Relaxed structures from a DFT study of these cases:
- a Ga vacancy with added H near the interface of Al2SiO5 on GaN(0001)
- a Ga vacancy near the interface of Al2SiO5 on GaN(0001)

They can include metastable forms and reference structures, such as a clean host or a free molecule. Learned potentials proposed many of the starting structures, and made any amorphous part.

A periodic cell (Al30Ga74H5N75O76Si15, net moment 2 μB), relaxed in r2SCAN:
275
Lattice="11.4785 0 0 -0.4415 11.47 0 0.5053 -0.5656 23.5528" pbc="T T T"
N 3.593 0.927 0.027
N 7.244 8.611 0.037
N 1.001 10.138 0.035
N 0.475 1.666 0.058
N 2.702 3.965 0.08
N 8.082 5.555 0.073
N 10.289 7.849 0.058
N 9.389 10.876 0.074
Ga 8.464 0.727 0.499
Ga 5.389 1.498 0.498
Ga 7.576 3.736 0.547
Ga 3.644 7.536 0.535
Ga 10.693 3.005 0.648
Ga 4.513 4.518 0.578
Ga 1.423 5.295 0.627
Ga 9.884 6.007 0.606
Ga 6.703 6.83 0.619
Ga 5.854 9.837 0.557
Ga 2.824 10.558 0.588
Ga 2.251 2.195 0.689
Ga 0.591 8.334 0.652
Ga 8.944 9.085 0.717
Ga -0.323 11.382 0.717
N 8.478 0.69 2.48
N 5.403 1.45 2.477
N 7.605 3.742 2.511
N 4.516 4.501 2.545
N 3.623 7.564 2.529
N 5.855 9.887 2.522
N 2.3 2.195 2.612
N 10.697 2.981 2.593
N 1.434 5.295 2.575
N 9.837 6.042 2.564
N 6.732 6.814 2.577
N 0.569 8.337 2.584
N 8.957 9.104 2.633
N 2.764 10.623 2.551
N -0.336 11.381 2.634
Ga 6.72 0.193 3.169
Ga 3.652 0.929 3.199
Ga 8.917 2.471 3.173
Ga 5.838 3.235 3.165
Ga 2.76 4.001 3.197
Ga 11.152 4.768 3.213
Ga 8.057 5.526 3.17
Ga 4.953 6.288 3.161
Ga 1.889 7.062 3.224
Ga 10.283 7.818 3.228
Ga 7.165 8.601 3.193
Ga 4.088 9.345 3.167
Ga 1.013 10.117 3.236
Ga 9.359 10.902 3.223
Ga 0.538 1.704 3.252
N 6.726 0.19 5.131
N 8.931 2.466 5.13
N 5.84 3.241 5.118
N 2.75 3.996 5.148
N 8.062 5.524 5.128
N 4.959 6.294 5.121
N 7.168 8.605 5.146
N 4.082 9.357 5.13
N 3.639 0.937 5.158
N 0.548 1.698 5.197
N 11.152 4.76 5.159
N 1.873 7.06 5.167
N 10.278 7.831 5.176
N 0.999 10.121 5.186
N 9.374 10.895 5.169
Ga 6.723 6.804 5.718
Ga 11.585 -0.087 5.828
Ga 8.489 0.693 5.791
Ga 5.399 1.47 5.784
Ga 2.322 2.221 5.819
Ga 10.694 2.978 5.787
Ga 7.6 3.738 5.762
Ga 4.516 4.525 5.812
Ga 1.442 5.271 5.796
Ga 9.829 6.037 5.771
Ga 3.658 7.561 5.764
Ga 0.57 8.34 5.828
Ga 8.936 9.104 5.787
Ga 5.835 9.873 5.781
Ga 2.768 10.622 5.818
N 8.503 0.686 7.744
N 5.393 1.468 7.732
N 10.696 2.975 7.74
N 7.606 3.731 7.719
N 4.489 4.472 7.711
N 1.432 5.271 7.746
N 9.838 6.036 7.717
N 6.785 6.822 7.671
N 3.517 7.693 7.673
N 8.933 9.095 7.744
N 5.833 9.877 7.74
N 11.571 -0.099 7.795
N 2.3 2.207 7.787
N 0.568 8.355 7.786
N 2.755 10.622 7.787
H 5.86 6.497 7.972
Ga 6.721 0.208 8.345
Ga 8.073 5.511 8.304
Ga 3.647 0.94 8.405
Ga 0.527 1.697 8.392
Ga 8.936 2.472 8.373
Ga 5.805 3.293 8.362
Ga 2.789 4.032 8.391
Ga 11.158 4.754 8.359
Ga 1.886 7.032 8.408
Ga 10.273 7.822 8.36
Ga 7.158 8.605 8.36
Ga 4.092 9.346 8.446
Ga 9.355 10.868 8.422
Ga 0.997 10.137 8.469
N 8.075 5.543 10.229
N 6.712 0.221 10.273
N 8.944 2.492 10.339
N 5.812 3.259 10.317
N 11.167 4.754 10.315
N 1.888 7.053 10.34
N 10.296 7.811 10.298
N 7.143 8.573 10.295
N 3.636 0.917 10.381
N 0.495 1.689 10.361
N 2.731 4 10.371
N 4.068 9.306 10.391
N 9.307 10.857 10.405
N 0.977 10.171 10.488
N 4.928 6.259 10.675
Ga 5.403 1.46 10.936
Ga 2.278 2.2 10.884
Ga 7.59 3.791 10.855
Ga 9.834 6.038 10.857
Ga 6.753 6.787 10.879
Ga 0.565 8.327 10.945
Ga 5.843 9.883 10.906
Ga 8.438 0.714 10.965
Ga 10.695 3.004 10.98
Ga 1.433 5.295 10.974
Ga 8.911 9.022 11.007
Ga 11.483 -0.065 11.051
Ga 4.48 4.449 11.07
Ga 2.808 10.604 11.117
Ga 3.586 7.57 11.162
H 9.012 8.661 12.488
O 6.004 10.333 12.618
O 2.226 2.075 12.75
O 7.559 3.837 12.705
O 9.792 5.673 12.706
O 6.865 6.437 12.679
O 8.341 1.085 12.836
O 5.447 1.811 12.801
O 0.915 8.181 12.753
O 11.08 0.368 12.909
O 11.097 3.154 12.889
O 4.132 4.136 12.945
O 1.19 5.447 12.88
O 3.543 7.14 12.949
O 3.297 10.426 12.883
Al 7.102 2.262 13.411
Al 0.61 1.772 13.518
Al 11.137 4.828 13.496
Al 8.192 5.427 13.513
Al 3.856 2.227 13.613
Al 2.149 6.635 13.834
Al 9.498 0.182 13.89
O 8.134 10.091 14.021
Si 6.447 10.078 14.107
Si 0.537 8.816 14.187
Al 6.348 7.044 14.29
O 1.326 10.198 14.444
Si 2.866 10.782 14.38
Si 4.277 4.741 14.473
O 10.483 8.884 14.502
O 3.452 0.88 14.65
O 8.124 7.027 14.634
O 5.943 8.649 14.647
O 5.563 5.587 14.833
O 8.757 4.47 14.88
Al 8.825 8.631 14.863
O 7.097 2.406 15.082
O 2.954 5.5 15.126
O 1.144 7.537 15.09
O 6.468 -0.276 15.163
O 0.782 1.73 15.194
O 4.088 3.233 15.161
O 11.194 5.241 15.273
O 9.721 0.755 15.47
O 3.547 10.267 15.845
Si 9.761 4.751 16.035
Al 0.087 6.754 16.447
O 8.615 9.232 16.434
Al 1.059 0.824 16.575
Si 6.666 2.441 16.579
Al 5.607 -0.374 16.654
Al 3.625 2.4 16.774
O 5.303 1.52 16.853
O 10.104 3.364 16.861
O 0.751 10.577 16.877
Al 9.49 1.375 17.014
O 1.772 3.511 16.984
Al 2.776 5.045 16.991
O 9.692 6.111 16.96
O 6.6 3.897 17.218
O 2.683 0.976 17.308
O 1.457 6.185 17.429
O 11.147 8.148 17.416
Al 2.65 10.634 17.393
O 7.772 1.611 17.524
Al 11.712 3.241 17.712
O 3.887 6.613 17.698
O 6.706 6.789 17.728
O 4.005 3.887 17.77
Si 8.137 9.707 17.844
O 6.525 10.137 17.762
O 11.307 1.391 17.886
Si 0.381 9.426 17.978
O 9.359 -0.275 18.241
Al 8.426 6.74 18.232
O 2.017 9.059 18.198
O 4.202 10.807 18.218
Si 5.319 6.905 18.525
Al 2.408 7.331 18.454
Al 5.566 4.087 18.602
O 8.431 8.449 18.837
O 11.313 4.11 19.163
Al 5.436 10.071 19.222
O 11.236 10.198 19.216
Al 10.744 0.154 19.259
O 8.818 5.31 19.273
O 4.963 8.31 19.278
Al 7.542 1.726 19.384
O 9.166 2.542 19.436
O 6.205 2.818 19.637
O 5.387 5.591 19.552
Si 9.755 4.089 19.662
O 7.087 0.081 19.962
O 2.068 6.962 20.057
O 10.683 0.902 20.909
O 5.353 10.025 21.085
O 1.748 -0.371 21.295
O 7.671 1.971 21.341
O 1.419 2.566 21.3
O 10.117 3.811 21.29
O 2.332 4.724 21.303
O 9.393 7.305 21.293
O 6.361 7.497 21.341
O 8.046 9.862 21.338
O 4.614 2.61 21.411
O 0.239 8.646 21.447
O 2.934 9.046 21.356
Al 9.439 2.139 21.546
Si 6.246 2.932 21.514
O 6.704 4.476 21.497
Al 5.678 5.874 21.506
O 0.277 6.019 21.465
Si 2.429 6.352 21.497
O 4.059 6.679 21.5
Al 4.613 8.437 21.526
Si 6.758 10.806 21.478
Al 0.462 4.23 21.565
Al 7.936 8.143 21.687
Al 0.836 0.99 21.757
Al 3.054 3.203 21.788
Si 1.525 9.592 21.812
Si 10.878 7.315 21.854
H 4.05 0.364 22.559
H 8.549 5.002 22.606
H 9.899 10.235 22.608
N 7.183 -0.338 23.252
N 9.472 1.934 23.435
N 6.32 2.693 23.415
N 2.32 6.523 23.366
N 11.698 4.168 23.508
N 5.482 5.718 23.526
N 4.635 8.739 23.491

A periodic cell (Al30Ga74H5N75O76Si15, net moment 2 μB), relaxed in r2SCAN:
275
Lattice="11.4785 0 0 -0.4415 11.47 0 0.5053 -0.5656 23.5528" pbc="T T T"
N 3.592 0.924 0.026
N 7.244 8.608 0.035
N 1 10.136 0.036
N 0.473 1.664 0.059
N 2.7 3.963 0.083
N 8.081 5.554 0.071
N 10.287 7.847 0.059
N 9.387 10.873 0.074
Ga 8.464 0.725 0.498
Ga 5.389 1.495 0.495
Ga 7.577 3.735 0.547
Ga 3.643 7.535 0.535
Ga 10.692 3.004 0.649
Ga 4.513 4.517 0.579
Ga 1.421 5.295 0.628
Ga 9.881 6.006 0.609
Ga 6.703 6.829 0.618
Ga 5.854 9.834 0.557
Ga 2.823 10.555 0.587
Ga 2.249 2.192 0.687
Ga 0.589 8.332 0.654
Ga 8.941 9.082 0.719
Ga -0.325 11.379 0.717
N 8.479 0.689 2.479
N 5.403 1.445 2.475
N 7.605 3.741 2.511
N 4.516 4.498 2.549
N 3.623 7.563 2.529
N 5.855 9.883 2.519
N 2.763 10.62 2.55
N 2.299 2.191 2.612
N 10.697 2.98 2.594
N 1.432 5.294 2.578
N 9.833 6.04 2.566
N 6.731 6.812 2.572
N 0.568 8.333 2.586
N 8.955 9.101 2.634
N -0.338 11.378 2.635
Ga 6.723 0.187 3.167
Ga 3.652 0.924 3.195
Ga 0.535 1.7 3.25
Ga 8.917 2.469 3.173
Ga 5.842 3.228 3.155
Ga 2.755 3.997 3.189
Ga 11.147 4.769 3.216
Ga 8.051 5.528 3.18
Ga 4.957 6.291 3.162
Ga 1.889 7.062 3.226
Ga 10.279 7.816 3.232
Ga 7.163 8.595 3.202
Ga 4.089 9.344 3.167
Ga 1.012 10.114 3.236
Ga 9.357 10.897 3.224
N 6.729 0.187 5.129
N 8.932 2.466 5.13
N 5.842 3.23 5.115
N 2.749 3.989 5.15
N 8.053 5.524 5.13
N 4.958 6.291 5.121
N 7.163 8.602 5.145
N 4.084 9.357 5.128
N 3.64 0.931 5.156
N 0.547 1.696 5.197
N 11.152 4.761 5.162
N 1.875 7.06 5.17
N 10.276 7.83 5.179
N 0.999 10.119 5.186
N 9.374 10.893 5.169
Ga 4.521 4.515 5.736
Ga 11.582 -0.091 5.829
Ga 8.492 0.692 5.791
Ga 5.402 1.457 5.775
Ga 2.32 2.21 5.809
Ga 10.695 2.979 5.786
Ga 7.606 3.743 5.762
Ga 1.439 5.274 5.794
Ga 9.817 6.037 5.78
Ga 6.713 6.806 5.796
Ga 3.663 7.564 5.767
Ga 0.566 8.338 5.828
Ga 8.927 9.1 5.797
Ga 5.84 9.868 5.784
Ga 2.768 10.616 5.819
N 8.508 0.696 7.743
N 5.391 1.472 7.727
N 10.707 2.978 7.739
N 7.611 3.734 7.718
N 4.497 4.464 7.698
N 1.442 5.274 7.748
N 9.843 6.032 7.723
N 6.784 6.832 7.687
N 3.526 7.694 7.675
N 8.944 9.111 7.749
N 5.838 9.884 7.74
N 11.581 -0.092 7.795
N 2.317 2.214 7.784
N 0.574 8.355 7.786
N 2.759 10.625 7.788
H 4.775 5.406 7.995
Ga 6.729 0.202 8.342
Ga 8.029 5.552 8.298
Ga 7.147 8.563 8.348
Ga 3.651 0.93 8.41
Ga 0.532 1.699 8.392
Ga 8.945 2.48 8.372
Ga 5.85 3.246 8.367
Ga 2.745 4.012 8.406
Ga 11.154 4.76 8.361
Ga 1.888 7.041 8.414
Ga 10.266 7.823 8.356
Ga 4.103 9.343 8.44
Ga 9.358 10.873 8.422
Ga 1.001 10.138 8.47
N 8.082 5.544 10.231
N 6.717 0.229 10.268
N 8.95 2.497 10.338
N 5.815 3.264 10.312
N 11.177 4.756 10.317
N 1.893 7.057 10.344
N 10.302 7.813 10.296
N 7.152 8.584 10.299
N 3.642 0.92 10.384
N 0.504 1.694 10.36
N 2.741 4.004 10.372
N 4.074 9.31 10.389
N 9.314 10.866 10.404
N 0.982 10.173 10.489
N 4.931 6.264 10.685
Ga 5.409 1.459 10.94
Ga 2.284 2.199 10.891
Ga 7.6 3.8 10.854
Ga 9.836 6.04 10.852
Ga 6.758 6.795 10.859
Ga 0.565 8.33 10.947
Ga 5.854 9.886 10.903
Ga 8.444 0.719 10.962
Ga 10.701 3.008 10.98
Ga 1.435 5.302 10.979
Ga 8.915 9.027 11.003
Ga 11.488 -0.063 11.05
Ga 4.489 4.451 11.088
Ga 2.814 10.602 11.117
Ga 3.593 7.58 11.166
H 9.044 8.678 12.486
O 5.999 10.362 12.613
O 7.558 3.839 12.703
O 9.795 5.676 12.703
O 6.863 6.436 12.668
O 8.346 1.091 12.835
O 5.449 1.82 12.8
O 2.23 2.08 12.754
O 0.916 8.182 12.756
O 11.085 0.371 12.908
O 11.1 3.156 12.889
O 4.132 4.139 12.948
O 1.194 5.448 12.883
O 3.296 10.422 12.885
O 3.544 7.139 12.95
Al 7.107 2.266 13.411
Al 0.611 1.775 13.521
Al 11.137 4.83 13.496
Al 8.192 5.434 13.505
Al 3.859 2.228 13.618
Al 2.149 6.64 13.836
Al 9.501 0.183 13.886
O 8.131 10.095 14.014
Si 6.443 10.086 14.099
Si 0.536 8.819 14.19
Al 6.346 7.048 14.275
O 1.326 10.2 14.446
Si 2.866 10.781 14.382
Si 4.277 4.745 14.477
O 10.482 8.891 14.506
O 3.456 0.879 14.649
O 8.121 7.033 14.624
O 5.937 8.654 14.625
O 5.563 5.593 14.832
O 8.755 4.475 14.874
Al 8.822 8.636 14.857
O 7.097 2.406 15.082
O 2.954 5.503 15.128
O 1.142 7.539 15.093
O 6.467 -0.276 15.165
O 0.785 1.731 15.195
O 4.089 3.235 15.162
O 11.193 5.242 15.274
O 9.723 0.754 15.467
O 3.547 10.266 15.847
Si 9.759 4.752 16.032
Al 0.084 6.755 16.449
O 8.606 9.232 16.428
Al 1.056 0.821 16.575
Si 6.664 2.441 16.579
Al 5.605 -0.373 16.656
Al 3.62 2.402 16.778
O 5.3 1.521 16.853
O 10.1 3.363 16.855
O 0.749 10.575 16.878
Al 9.487 1.373 17.011
O 1.773 3.511 16.983
Al 2.775 5.047 16.994
O 9.689 6.111 16.958
O 6.598 3.897 17.219
O 2.681 0.975 17.308
O 1.455 6.185 17.431
O 11.144 8.148 17.419
Al 2.648 10.634 17.395
O 7.77 1.61 17.524
Al 11.71 3.24 17.706
O 3.885 6.612 17.7
O 6.704 6.788 17.73
O 4.004 3.888 17.772
Si 8.134 9.706 17.841
O 6.522 10.137 17.763
O 11.304 1.391 17.884
Si 0.379 9.426 17.98
O 9.358 -0.276 18.238
Al 8.424 6.739 18.231
O 2.015 9.059 18.2
O 4.2 10.808 18.219
Si 5.317 6.904 18.526
Al 2.406 7.331 18.456
Al 5.565 4.086 18.603
O 8.431 8.448 18.833
O 11.311 4.11 19.156
Al 5.434 10.07 19.222
O 11.234 10.199 19.217
Al 10.741 0.154 19.257
O 8.816 5.309 19.272
O 4.96 8.309 19.279
Al 7.541 1.726 19.384
O 9.165 2.541 19.435
O 6.204 2.817 19.638
O 5.385 5.59 19.553
Si 9.755 4.088 19.66
O 7.087 0.081 19.963
O 2.067 6.961 20.059
O 10.682 0.902 20.908
O 5.353 10.024 21.084
O 1.747 -0.373 21.296
O 7.67 1.972 21.341
O 1.418 2.565 21.302
O 10.119 3.809 21.287
O 2.331 4.723 21.306
O 9.392 7.302 21.291
O 6.36 7.495 21.34
O 8.046 9.86 21.337
O 4.613 2.609 21.413
O 0.238 8.644 21.447
O 2.933 9.046 21.356
Al 9.439 2.139 21.545
Si 6.245 2.932 21.514
O 6.703 4.475 21.497
Al 5.676 5.873 21.506
O 0.277 6.017 21.466
Si 2.428 6.35 21.498
O 4.058 6.678 21.502
Al 4.612 8.435 21.526
Si 6.759 10.804 21.477
Al 0.461 4.229 21.569
Al 7.936 8.141 21.686
Al 0.834 0.988 21.757
Al 3.053 3.201 21.79
Si 1.524 9.591 21.812
Si 10.876 7.313 21.854
H 4.048 0.361 22.558
H 8.551 5 22.604
H 9.898 10.231 22.608
N 7.184 -0.34 23.25
N 9.472 1.933 23.434
N 6.32 2.691 23.416
N 2.318 6.521 23.368
N 11.696 4.168 23.51
N 5.48 5.716 23.526
N 4.635 8.737 23.491

A periodic cell (Al30Ga74H5N75O76Si15, charge +4), relaxed in r2SCAN:
275
Lattice="11.4785 0 0 -0.4415 11.47 0 0.5053 -0.5656 23.5528" pbc="T T T"
N 3.609 0.927 0.038
N 4.994 6.281 0.001
N 0.491 1.671 0.1
N 2.716 3.964 0.096
N 8.105 5.547 0.088
N 10.305 7.841 0.075
N 7.262 8.611 0.06
N 1.005 10.13 0.068
N 9.402 10.875 0.097
Ga 8.478 0.711 0.53
Ga 5.405 1.495 0.488
Ga 3.647 7.531 0.528
Ga 7.594 3.743 0.585
Ga 4.534 4.5 0.553
Ga 1.435 5.299 0.626
Ga 9.899 6.01 0.622
Ga 6.727 6.829 0.616
Ga 5.869 9.835 0.563
Ga 2.828 10.558 0.594
Ga 2.271 2.194 0.698
Ga 10.73 3.009 0.703
Ga 0.603 8.327 0.671
Ga 8.968 9.08 0.726
Ga -0.309 11.38 0.737
N 8.497 0.692 2.515
N 5.419 1.443 2.484
N 4.529 4.471 2.538
N 3.637 7.564 2.545
N 5.875 9.892 2.536
N 2.314 2.186 2.633
N 10.717 2.989 2.647
N 7.619 3.747 2.556
N 1.445 5.298 2.599
N 9.848 6.041 2.6
N 6.754 6.816 2.593
N 0.587 8.327 2.62
N 2.775 10.62 2.571
N 8.982 9.103 2.657
N -0.324 11.377 2.665
Ga 4.965 6.264 3.085
Ga 4.109 9.351 3.145
Ga 6.738 0.196 3.171
Ga 3.668 0.924 3.195
Ga 8.934 2.471 3.194
Ga 5.851 3.217 3.16
Ga 2.764 3.991 3.179
Ga 11.168 4.778 3.24
Ga 8.071 5.531 3.184
Ga 1.911 7.061 3.234
Ga 10.302 7.818 3.245
Ga 7.186 8.611 3.174
Ga 1.026 10.112 3.244
Ga 9.374 10.901 3.239
Ga 0.553 1.697 3.263
N 5.851 3.212 5.138
N 4.964 6.235 5.058
N 4.118 9.366 5.141
N 6.75 0.196 5.151
N 3.653 0.922 5.18
N 0.548 1.693 5.222
N 8.94 2.48 5.173
N 2.745 3.978 5.161
N 11.165 4.782 5.209
N 8.05 5.547 5.192
N 1.936 7.067 5.231
N 10.308 7.832 5.221
N 7.186 8.619 5.155
N 1.012 10.111 5.216
N 9.381 10.896 5.204
Ga 6.681 6.833 5.617
Ga 4.515 4.479 5.717
Ga 3.745 7.564 5.66
Ga 11.595 -0.094 5.831
Ga 8.504 0.702 5.809
Ga 5.412 1.441 5.785
Ga 2.321 2.195 5.802
Ga 10.711 2.988 5.795
Ga 7.601 3.744 5.765
Ga 1.465 5.275 5.804
Ga 9.828 6.05 5.796
Ga 0.604 8.333 5.847
Ga 8.958 9.103 5.788
Ga 5.868 9.894 5.77
Ga 2.78 10.608 5.805
N 6.379 6.91 7.629
N 4.457 4.356 7.69
N 4.104 7.474 7.669
N 11.584 -0.117 7.813
N 8.51 0.706 7.792
N 5.393 1.423 7.764
N 2.296 2.165 7.793
N 10.715 3.001 7.765
N 7.576 3.762 7.752
N 1.471 5.296 7.786
N 9.775 6.058 7.767
N 0.665 8.306 7.839
N 8.961 9.082 7.775
N 5.869 9.906 7.763
N 2.773 10.561 7.805
H 4.679 5.256 8.104
Ga 8.004 5.535 8.345
N 5.203 7.003 8.256
Ga 6.746 0.22 8.409
Ga 3.635 0.905 8.412
Ga 0.516 1.683 8.406
Ga 8.959 2.499 8.381
Ga 5.821 3.195 8.369
Ga 2.714 3.946 8.41
Ga 11.15 4.781 8.383
Ga 10.315 7.817 8.401
Ga 7.208 8.726 8.429
Ga 9.377 10.888 8.45
Ga 1.973 7.015 8.488
Ga 4.156 9.434 8.491
Ga 0.995 10.12 8.495
N 5.786 3.255 10.322
N 11.182 4.793 10.347
N 8.015 5.562 10.27
N 10.32 7.812 10.349
N 7.141 8.569 10.334
N 6.708 0.199 10.387
N 3.613 0.894 10.392
N 0.488 1.7 10.374
N 8.956 2.513 10.355
N 2.747 4.001 10.373
N 2.02 7.061 10.425
N 4.106 9.286 10.406
N 9.306 10.867 10.437
N 0.943 10.157 10.506
Ga 7.573 3.76 10.817
Ga 2.266 2.194 10.906
Ga 9.819 6.046 10.889
O 4.959 6.234 10.925
Ga 8.464 0.741 10.996
Ga 5.357 1.452 10.956
Ga 10.714 3.03 11.01
Ga 1.464 5.291 11.016
Ga 6.751 6.812 10.972
Ga 0.602 8.314 10.993
Ga 5.853 9.881 11.014
Ga 11.475 -0.04 11.107
Ga 4.473 4.426 11.127
Ga 8.936 9.039 11.051
Ga 2.762 10.58 11.098
Ga 3.683 7.61 11.292
H 8.93 8.7 12.536
O 7.432 3.798 12.678
O 9.706 5.622 12.728
O 8.242 1.124 12.85
O 5.357 1.733 12.832
O 2.178 2.099 12.757
O 6.978 6.591 12.826
O 0.926 8.022 12.793
O 5.827 9.729 12.823
O 3.105 10.157 12.82
O 10.996 0.506 12.932
O 11.096 3.235 12.909
O 4.086 4.131 12.933
O 1.296 5.477 12.918
O 3.856 7.269 13.221
Al 6.978 2.238 13.423
Al 8.055 5.278 13.414
Al 11.184 4.918 13.49
Al 0.586 1.846 13.574
Al 3.756 2.06 13.672
Al 2.219 6.699 13.944
Al 9.467 0.407 13.973
Al 5.67 7.114 13.956
O 8.167 10.292 14.039
Si 0.353 8.681 14.18
Si 6.531 9.968 14.227
O 0.946 10.177 14.22
Si 2.588 10.563 14.292
O 3.281 0.652 14.54
Si 4.217 4.643 14.479
O 10.277 8.428 14.45
O 5.498 5.562 14.746
O 6.784 8.379 14.762
O 8.449 4.995 15.047
Al 8.699 8.863 14.98
O 7.097 2.487 15.076
O 4.014 3.134 15.13
O 2.956 5.485 15.145
O 1.122 7.555 15.142
O 11.106 5.304 15.234
O 0.743 1.82 15.253
O 5.927 10.962 15.295
O 9.612 0.906 15.578
O 3.183 9.844 15.608
Si 9.677 4.902 16.03
O 8.814 9.418 16.545
Al 1.084 0.791 16.559
Si 6.64 2.536 16.576
Al 0.079 6.813 16.554
O 10.048 3.449 16.694
O 5.276 1.644 16.819
O 0.694 10.548 16.75
Al 3.566 2.452 16.855
Al 6.162 -0.052 16.966
O 1.892 3.519 16.977
O 9.728 6.228 17.004
Al 2.842 5.104 17.056
O 2.741 0.909 17.225
Al 9.463 1.496 17.181
Al 2.827 10.577 17.181
O 6.749 3.937 17.29
O 1.497 6.211 17.435
O 7.564 1.386 17.457
Al 0.251 3.268 17.491
O 11.242 8.187 17.564
O 3.92 6.635 17.686
O 11.362 1.453 17.839
O 4.105 3.944 17.75
O 6.765 6.845 17.799
O 6.711 10.134 17.938
Si 0.482 9.519 17.985
Si 8.32 9.752 18.011
O 4.387 10.81 18.029
O 2.122 9.153 18.179
Al 8.474 6.743 18.34
O 9.418 -0.19 18.39
Si 5.343 6.919 18.54
Al 2.437 7.402 18.454
Al 5.639 4.122 18.637
O 11.315 4.128 18.94
O 8.589 8.44 18.907
O 9.183 2.502 19.015
Al 5.431 10.022 19.237
O 11.387 10.344 19.214
Al 10.868 0.274 19.28
O 8.825 5.246 19.256
O 4.927 8.31 19.28
Al 7.583 1.728 19.426
Si 9.803 4.016 19.504
O 6.25 2.83 19.649
O 5.403 5.614 19.571
O 2.091 6.978 20.046
O 7.051 0.15 20.053
O 10.727 0.954 20.946
O 10.196 3.698 21.122
O 5.348 10.013 21.086
O 7.832 2.113 21.272
O 1.464 2.572 21.32
O 2.344 4.737 21.312
O 9.391 7.27 21.322
O 8.041 9.851 21.332
O 1.786 -0.366 21.358
O 4.671 2.686 21.423
O 6.362 7.516 21.356
O 2.931 9.022 21.398
Si 6.311 2.981 21.504
O 6.75 4.525 21.508
Al 5.689 5.891 21.519
O 0.287 6.01 21.464
Si 2.434 6.366 21.49
O 4.068 6.68 21.528
O 0.231 8.651 21.462
Si 6.754 10.788 21.496
Al 0.494 4.224 21.576
Al 4.612 8.435 21.561
Al 9.534 2.129 21.695
Al 7.949 8.137 21.705
Al 0.887 1.004 21.796
Al 3.091 3.225 21.792
Si 1.524 9.585 21.838
Si 10.884 7.305 21.859
H 4.052 0.356 22.57
H 8.558 4.995 22.619
H 9.917 10.236 22.63
N 7.203 -0.338 23.262
N 6.371 2.683 23.4
N 2.326 6.521 23.383
N 9.499 1.935 23.532
N 11.698 4.162 23.517
N 4.648 8.741 23.52
